MgTh₂Ge₂ (space group P4/mbm) was studied in r²SCAN, where its magnetic moment per atom equals 0.0 μB/atom.
Within r²SCAN, FeGe₁₅Te₈Se₈ (space group P1) is found to have a mass density of 5.64 g/cm³, an energy relative to the most stable decomposition products of 84 meV per atom and an atomisation energy per atom of 3.24 eV/atom.
Within r²SCAN, a dilute Mo solute in Nb2N3 (space group Pnma) is found to have a dilute heat of solution of Mo of -1.25 eV, a molybdenum solution energy E_sol at saturation of -0.04 eV and a relaxation volume of the Mo solute of -1.3 Å^3.
the Ga₂Mn(121) surface (space group P1̄) was studied in r²SCAN, where its E_vac − EF equals 4.2 eV.
zinc-blende gallium antimonide (space group F4̄3m) was studied in HSE06+D3, where its computed bandgap energy equals 1.1 eV. In the lab, it shows a band gap of 0.67 eV (zincblende, 300 K).
The (010) surface of Rb2Nb3Cl9 (space group C2/m) was studied in r²SCAN, where its surface energy per unit area equals 0.1 J/m^2.
the Ga₅W₂(201) surface (space group P4/mbm) was studied in r²SCAN, where its non-dissociative H₂O adsorption energy with the r2SCAN functional equals -0.76 eV.
Within r2SCAN+rVV10, Pb₄PdRh (space group I422) is found to have a modulus of rigidity of 29 GPa and a Young's modulus (Y) of 78 GPa.